compound  symmetry  functional  remark  volume [Å³ per atom]
CoPd₂PtSe₆  #148  HSE06 hybrid DFT  -  19.4
CuAsSe2  Pna21  r2SCAN+D3(BJ)  -  22.6
arsenopyrite-type rhodium diphosphide  -  r2SCAN meta-GGA  -  15.1
IrRhGa₈Al₂  #97  r2SCAN meta-GGA  -  16.5
Zn2SSe  Pmn21  r2SCAN meta-GGA  -  21.0
Ni₂Cu₃Ag₃Al₂  #6  MACE-MPA-0 (machine-learned potential)  -  14.3
B₄As₃P  #186  HSE06 hybrid DFT  -  13.0
MgTl₂SiTe₄  #121  DFT (PBEsol)  -  30.2
Re₄FeSi₃  #140  DFT (PBEsol)  -  12.9
FeMn₂CoNi₈  #162  HSE12s  doubtful: the cell isn't fully relaxed  13.3
CaNiSi₂  #194  r2SCAN+rVV10  -  17.1
Ti₃MoCo₂  #123  MACE-MPA-0 (machine-learned potential)  -  14.1